YbMnS₂ (R3̄m, #166) | r2SCAN | formation enthalpy: -1.73 eV/atom
GdRhC₆ (P6/mmm, #191) | r2SCAN | formation enthalpy: -0.17 eV/atom
NiF₂ (R3̄m, #166) | r²SCAN+rVV10 | formation enthalpy: -2.18 eV/atom [experimental value: NiF2 (P42/mnm): formation enthalpy -651.4 kJ/mol (298 K)]
K₂CrSe₂ (Ibam, #72) | r²SCAN+rVV10 | formation enthalpy: -1.06 eV/atom
Mo₂O₃ (R3̄c, #167) | r²SCAN+U | formation enthalpy: -1.93 eV/atom
LiCaTiF₆ (P3̄1c, #163) | r2SCAN | formation enthalpy: -3.74 eV/atom
Mg₂IrGa (F4̄3m, #216) | r2SCAN | formation enthalpy: -0.34 eV/atom
AuBe₂N (P3m1, #156) | r2SCAN | formation enthalpy: -0.68 eV/atom
HfCrGe (Pnma, #62) | PBE | formation enthalpy: -0.43 eV/atom
KVWBr6 (R3) | r²SCAN+rVV10 | formation enthalpy: -1.00 eV/atom
Ti₂Rh₆H (Fm3̄m, #225) | r2SCAN | formation enthalpy: -0.62 eV/atom
YPt2B (P6222) | PBE | formation enthalpy: -1.02 eV/atom